First-principles data

compound	space group	method	result	experimental value
rubidium iridium oxide RbIrO₂	R3̄m, no. 166	HSE	calculated Eg (direct) 3.73 eV	-
Be7BP3	R3m	r2SCAN+rVV10	calculated Eg (direct) 0.40 eV	-
ordered Hf₀.₅Zr₀.₅Br₂	Pm, no. 6	r2SCAN+rVV10	calculated Eg (direct) 0.85 eV	-
lead aluminum sulfide PbAl₂S₄	I422, no. 97	r2SCAN+rVV10	calculated Eg (direct) 2.79 eV	-
L-antimony(III) oxide fluoride	-	HSE	calculated Eg (direct) 4.61 eV	-
cadmium indium aluminum telluride CdInAlTe₄	Pc, no. 7	HSE	calculated Eg (direct) 2.15 eV	-
rubidium silver sulfide RbAgS	P6̄m2, no. 187	HSE	calculated Eg (direct) 1.41 eV	-
cubic dirubidium sulfide	-	HSE	calculated Eg (direct) 3.38 eV	-
trigonal Te	P3221	GGA-PBE	calculated Eg (direct) 0.22 eV	band gap 0.33 eV (298 K)
Na₂GeN₂	I4̄2d, no. 122	HSEsol	calculated Eg (direct) 3.22 eV; volumetric mass density 3.97 g/cm³	-
tarbuttite (zinc hydroxide phosphate)	-	HSE	calculated Eg (direct) 5.51 eV	-
V2WO8	C2	HSE	calculated Eg (direct) 2.68 eV	-
cesium strontium tin iodide Cs₂SrSnI₆	P4/mmm, no. 123	HSE	calculated Eg (direct) 2.12 eV	-
calcium yttrium beryllium nitride Ca₂Y₂BeN₄	I4/mmm, no. 139	HSE	calculated Eg (direct) 1.26 eV	-
barium strontium iron oxide BaSrFe₂O₅	C2, no. 5	r2SCAN+rVV10	calculated Eg (direct) 2.16 eV	-
Cs₂LiCo(CN)₆	Fm3̄m, no. 225	HSE	calculated Eg (direct) 6.84 eV	-